Computed values

With RPBE//rev-vdW-DF2, we obtain for CH₃NH(ads) → CH₃N(ads) + H(ads) on Si-terminated Mo₅Si₃(110) (remark: not checked against measurements) a surface reaction energy ΔE, each adsorbate in its own cell of -0.19 eV.
Calculations on the Mn interstitial in 2H-S₂W with r2SCAN+rVV10 (remark: a lower state may be missing) yield a number of unpaired electrons in the +2 charge state of 5, a number of unpaired electrons in the +1 charge state of 4, a number of unpaired electrons in the 0 charge state of 3, a local magnetic moment on the Mn atom in charge state +2, within its PAW sphere of 4.30 Bohr magnetons, a local magnetic moment on the Mn atom in charge state +1, within its PAW sphere of 3.97 Bohr magnetons and a local magnetic moment on the Mn atom in charge state 0, within its PAW sphere of 3.06 Bohr magnetons.
Calculations on an Al atom (bonded to 3 C) of gaseous triisobutylaluminium (Al(iBu)3) (one molecule in free space) with r2SCAN ΔSCF on r2SCAN+rVV10 geometries (remark: its lab check passed, but lacked some of these elements) yield an Al 2p3/2 binding energy shift relative to Al bonded to 3 Cl in gas-phase AlCl₃ of -3.96 eV, an initial-state component of the Al 2p3/2 binding energy shift with respect to Al coordinated by 3 Cl atoms in gaseous AlCl₃ of -3.57 eV and a final-state contribution to the Al 2p3/2 core-level shift relative to Al bonded to 3 Cl in gas-phase AlCl₃ of -0.39 eV.
Calculations on an O atom (bonded to 2 Si at 1.57 to 1.81 Å with an angle of 153°; 0.0 Å from the defect's centre; 3.1 Å into the amorphous SiO2 from the interface) at an O dangling bond (backed by one Si) (charge -1; 3.1 Å into the amorphous SiO2 from the interface) in a stack of (001)Si/SiO₂ structure (model no. 4) with r2SCAN ΔSCF on HSE06 geometries (remark: atoms' shifts narrowly missed their lab check; one small model of the interface) yield an EB − ⟨EB⟩ for O 1s (average taken inside the amorphous SiO₂ without the defect) of -2.50 eV.
Calculations on the reaction Co* + pyridine(g) → Co(py)* (py = pyridine) at a top Co atom (originally bonded to 5 Cl) on CoCl2(10-14) (1.49 nm² cell) with HSE06-D3(BJ)//r2SCAN+rVV10 (remark: not checked against measurements) yield a reaction energy of the ligand's uptake of -1.23 eV.
Calculations on V_O near the SiO₂/4H-SiC interface, polar (0001) and (000-1) faces (0.9 Å into the amorphous SiO2 from interface 1, the Si face, (0001), of 4H-SiC against SiO2, total charge 0, reaction: Si-Si + H2 → Si-H + H-Si) with r2SCAN+rVV10 (remark: one path at one site in one model; may include a change elsewhere in the stack; not checked against measurements) yield a forward activation energy of 1.48 eV, an Ea,rev of 2.28 eV and a reaction energy, ΔE of -0.80 eV.
With r2SCAN ΔSCF on r2SCAN+rVV10 geometries, we obtain for a C atom (bonded to 3 H and C; one of 2 alike) of intact adsorbed iPrOH on Mo(110) with one threefold-site O atom per two top-layer Mo atoms (2×1 periodicity) (adsorbed at a surface density of 0.89 × 10¹⁴ per cm²) (remark: the hole is probably overscreened in this small cell) a C 1s core-electron binding energy (CEBE) from EF on a scale anchored to one measured line of 285.38 eV.
With HISS, we obtain for amorphous In-Zn-O (In:Zn = 1:2) containing one interstitial O₂ molecule (remark: a learned potential made the glass; not checked against measurements, and a related check on crystals missed) a site-to-site standard deviation of the 0/-2 thermodynamic transition level (sites beside voids) of 0.13 eV, a site-to-site standard deviation of the 0/-1 thermodynamic transition level (sites beside voids) of 0.22 eV and a site-to-site standard deviation of the -1/-2 thermodynamic transition level (sites beside voids) of 0.31 eV.
Calculations on H-for-S substitution in a freestanding 1T-phase HfS₂ monolayer with r2SCAN+rVV10 (remark: depends on the cell's size; not checked against measurements) yield a formation energy of the neutral defect, referenced to H₂ gas and α-S of 2.77 eV.
With r2SCAN+rVV10, we obtain for the tetragonal (P42/nmc) phase of ZrO₂ doped with Tb on 6.25% of cation sites, with 1.56% of the O sites vacant for charge compensation (σ = 0, single SQS configuration, Zr₃₀Tb₂O₆₃) a crystal density of 6.243 g cm⁻³ and an ω_eff of the polar phonons of 225 cm-1.
Calculations on an In atom (bonded to 5 O at 2.01 to 2.23 Å) in amorphous In-Ga-Zn oxide (In:Ga:Zn = 10:1:1) (defect-free, quenched sample 2) with r2SCAN with semicore states (remark: such values missed their lab check, which had only other elements; a learned potential made the glass) yield a C_Q(¹¹⁵In) of 384 MHz.
With PBEsol, we obtain for B-doped wurtzite GaN with B on 4.17% of cation sites ((0001)-oriented film at -1% biaxial strain, single Ga₄₆B₂N₄₈ special quasirandom structure, monodomain) (remark: not checked against measurements) an elastic constant C11 of 371 GPa, an elastic constant C12 of 145 GPa, an elastic constant C13 of 99 GPa, an elastic constant C33 of 413 GPa and an elastic constant C44 of 93 GPa.
With B3LYP-D4/C-PCM, we obtain for the first intermediate of Si–Ge bond scission in Si(GeH₃)(OH)₂-GeH₃ (SiGe cluster model) by aqueous HF₂⁻ (3 further explicit waters, etchant at 1 mol/L, associative path; at this point: adduct) an interatomic distance r(Si-Ge) for the bond to the departing group of 2.410 Å, a Si–F bond distance (new bond) of 1.811 Å and an angle between the newly formed bond and the leaving-group bond of 87 degrees.
Calculations on non-polar orthorhombic (Pbcn) HfO2 with Bi on 6.25% of the cation sites and compensating vacancies on 1.56% of the O sites (stress-free, one quasi-random Hf30Bi2O63 cell) with r2SCAN+rVV10 (remark: not checked against measurements) yield a shortest cell edge in the pseudocubic setting of 4.966 Å, an intermediate pseudo-cubic cell parameter of 5.192 Å and a largest pseudocubic lattice parameter of 5.635 Å.
With r2SCAN+rVV10, we obtain for the reaction Ru(cymene)(chd) → C16H21Ru* + H* (by C-H scission; Ru(cymene)(chd) = (1,3-cyclohexadiene)(p-cymene)ruthenium) on bare C54-TiSi2(001) (1.57 nm² cell) (remark: the slab has a lower form) a Bader partial charge on the reacting Ti atom in the transition-state structure of 1.40 e, a Bader partial charge on the reacting C atom in the transition-state structure of -0.38 e and a Bader partial charge on the reacting H atom in the transition-state structure of -0.35 e.
Calculations on the reaction in which H₃PO₄ in water splits the Si–N bond of SiF-NH at one vertex of a Si₄(NH)₆ cage mimicking silicon nitride (all other vertices bearing H) (with 3 extra explicit water molecules and 1 M etchant, via an associative route other than the lowest route identified) with ωB97M-V/SMD//B3LYP-D4 (remark: this method missed its lab check; ωB97M-V's Si-N barriers are far below those from measured etch rates) yield a Δ‡G at 25 °C (greatest increase from the reactants or any preceding local minimum) of 29.0 kJ mol⁻¹.
Calculations on an Al atom (bonded to Cl) of gaseous aluminium monochloride (AlCl) (one molecule in free space) with r2SCAN+rVV10 yield an internuclear distance of the aluminum-chlorine bond of 2.14 Å.
Calculations on the encounter complex in the gas-phase silyl-transfer reaction between AlH(CH₃)₂ and Si₂Cl₆ yielding Al(SiCl₃)(CH₃)₂ and SiHCl₃ (spin-zero state) with r2SCAN-D4//ωB97X-D3(BJ) (remark: not checked against measurements) yield an enthalpy relative to the separated reactants at 298 K of -26.8 kJ mol⁻¹.
Calculations on Cr on Al's site in alpha-Al2O3 in R-3c with DD-RSH-CAM (remark: less sure for a partly filled d or f shell; the carriers may be the host's own; a charge may not be stable; the host's gap may be too wide; this method missed its lab check) yield a (1+/2+) charge transition level above the VBM of 0.94 eV and a (1+/2+) charge transition level below the CBM of 9.04 eV.
Calculations on a surface Al atom (bonded to 6 Ni and 4 Al, and to Cl of the adsorbate; level with the adsorbate-free surface's top heavy atom; one of 2 alike) beside reacted SOCl2 (split into OS (on Al and Ni) and 2 × Cl (on Al and Ni)) on clean NiAl(110) slab (adsorbed at a surface density of 1.08 × 10¹⁴ per cm²) with r2SCAN ΔSCF on r2SCAN+rVV10 geometries (remark: its lab check passed, but had no case like this; other products may be lower) yield an aluminum 2p3/2 core-electron binding energy shift (ΔCEBE) from the same level in the substrate of 0.16 eV, an initial-state contribution to the Al 2p3/2 core-level shift relative to the substrate peak of 0.43 eV and a final-state contribution to the Al 2p3/2 core-level shift relative to the substrate peak of -0.27 eV.
Calculations on pseudomorphic V/Rh(110) (2 ML coverage) with r2SCAN+rVV10 (remark: the slab's magnetism may be an artefact) yield an electron work function of 3.96 eV, a minimum first-layer–substrate Rh distance of 2.60 Å, a first-layer Bader charge per atom of 0.59 e, a surface-layer spin moment per atom, magnitude, from Hirshfeld analysis of 1.92 Bohr magnetons and a d-band center (εd) of the topmost layer relative to EF of 0.77 eV.
With rev-vdW-DF2, we obtain for a single As_Si defect 2.5 Å beneath the Si-terminated t-MoSi₂(112) surface a h_As above the clean-surface top atomic plane of -2.43 Å, a Δr(As) relative to the lattice site of 0.05 Å, an As–Mo nearest-neighbour distance of 2.59 Å, an As–Si nearest-neighbour distance of 2.64 Å, an AIM atomic charge q_As of -0.43 e and a largest atomic displacement in the host lattice of 0.26 Å.
Calculations on cleavage of the AlCl₃–H₂O bond in gas-phase AlCl₃(OH₂) with PBE0-D3(BJ)//ωB97X-D3(BJ) (remark: not checked against measurements) yield an energy required to break the bond at T = 0 K of 1.11 eV.
With scalar-relativistic Hartree-Fock, we obtain for an isolated pair of neutral F and Te atoms (lowest electronic state found, relative to the separate atoms) (remark: not checked against measurements) an interaction energy at a separation of 0.2 Å of 8557.5 eV, an interaction energy at a separation of 0.25 Å of 5270.7 eV, an interaction energy at a separation of 0.3 Å of 3477.1 eV, an interaction energy at a separation of 0.35 Å of 2426.1 eV, an interaction energy at a separation of 0.4 Å of 1744.9 eV and an interaction energy at a separation of 0.45 Å of 1267.4 eV.
Calculations on the C–Y pair (neutral atoms, isolated) (spin-polarized (unrestricted), lowest state found) with scalar-relativistic r2SCAN yield a twice the total spin projection (2S_z) at 1.5 Å of 1 and a twice the total spin projection (2S_z) at 1.6 Å of 1.
With PBEsol + Boltzmann transport with a constant mean free path, we obtain for monoclinic CaPtSi in P2₁/c, no. 14 (DFT-r2SCAN optimised structure, b0 < a0 < c0) (remark: the same calculation in r2SCAN missed its lab check; a component's sign depends on the scattering that is assumed) a low-field ordinary Hall constant at 295 K, averaged over field directions (positive if hole-like) of 2.31 ×10⁻¹⁰ m³/C.
Calculations on the RhH(PF₃)₄ + H → Rh(PF₃)₄ + H₂ reaction with all species adsorbed on Rh(111) with rev-vdW-DF2 (remark: this method puts whole depositions too far uphill; an adsorbed state has a lower form, perhaps behind a barrier) yield a surface reaction energy ΔE, each adsorbate in its own cell of -0.63 eV.
With ωB97X-D3(BJ), we obtain for the gas-phase abstraction MoOCl4 + CH3 → MoOCl3 + CH3Cl a Hirshfeld charge q(Mo) in the first product of 0.76 e, a C–Cl internuclear separation for the new bond in the second-listed product of 1.77 Å, a Mayer's bond order for the new carbon-chlorine bond in the second-listed product of 0.97 and a Hirshfeld atomic charge of C in the second reaction product of -0.08 e.
With transition-state theory on r2SCAN-D4//PBE0-D3(BJ) with Lindemann falloff, we obtain for the gas-phase reaction AlH2Cl → AlH + HCl (remark: the same calculation in ωB97M-V missed its lab check on main-group rates; the saddle lies below the separated products) a log10(k_uni/s⁻¹) at 300 °C, 100 Pa N₂ buffer gas of -15.1.
With r2SCAN+rVV10, we obtain for the Ru interstitial in monoclinic As₂Se₃ in C2/m, no. 12 (remark: a lower state may be missing; the spin is unsure) a number of unpaired electrons in the +2 charge state of 0.0 and a number of unpaired electrons in the 0 charge state of 0.0.
With rev-vdW-DF2, we obtain for P on B's site in free-standing monolayer h-BN a favoured charge state q for EF in the middle of the gap of 0.00 e.
Calculations on B on As's site in zinc-blende GaAs in F-43m (charge -2, no free-carrier scattering, 1e20 defects/cm³) with HSE06 (partly with r2SCAN force constants) + T-matrix and Boltzmann transport (remark: the same calculation in r2SCAN missed its lab check on dopants that give free carriers; the defect's scattering is probably a little low) yield a 300 K lattice thermal conductivity with phonon MFPs boundary-limited to 20 nm of 5.93 W/(m·K), a 300 K lattice thermal conductivity with phonon MFPs boundary-limited to 100 nm of 12.5 W/(m·K) and a 300 K lattice thermal conductivity with phonon MFPs boundary-limited to 1000 nm of 23.7 W/(m·K).